Simulation summary

## CsCl-type NiAl Σ3 (111)[1-10] symmetric tilt boundary with Sn replacing Al, 1.76 solute atoms per nm²
PBEsol results
remark: not checked against measurements
most-stable-site segregation energy, bulk NiAl same-site reference, negative when bound: -0.82 eV